Computed values

Within DFT (r2SCAN), Tl2WO6 [P321] is found to have an energy of formation of -1.43 eV per atom.
Sr8Cu4(AsO4)7(CO3)F [Pm, monoclinic] was studied in r2SCAN+U, where its energy of formation equals -2.16 eV per atom.
Within r2SCAN+rVV10, Li5Al3Se6I2 [I-43m, cubic] is found to have an energy of formation of -1.25 eV per atom.
La4W5ReO24 [P1] (no spin) was studied in hybrid DFT (HSE06), where its energy of formation equals -2.59 eV per atom.
ZnGeN2 [P-4m2, tetragonal] was studied in r2SCANh, where its energy of formation equals -0.30 eV per atom.
GdScO3 [Pnma, orthorhombic] was studied in DFT (r2SCAN), where its energy of formation equals -3.80 eV per atom.
NiOs15As32 [C2/m, monoclinic] was studied in DFT (r2SCAN), where its energy of formation equals -0.28 eV per atom.
MnZrO4 [P2/c] was studied in DFT (r2SCAN), where its energy of formation equals -2.83 eV per atom.